Simulation summary

Compound, System, Theory, Remark, "ΔE_seg for the lowest-energy segregation site, bulk CuAl2 substitutional reference (negative = attractive) [eV]"
Zn replacing Cu at the (211) twin in θ CuAl2, one segregated atom for every 0.74 nm² of boundary, RPBE, not checked against measurements, -0.17